Simulation summary

At the HSE06@PBE level, BaSrZr2O6 (Amm2) (+3% biaxial strain in the (010) plane) shows a calculated smallest direct gap of 5.162 eV.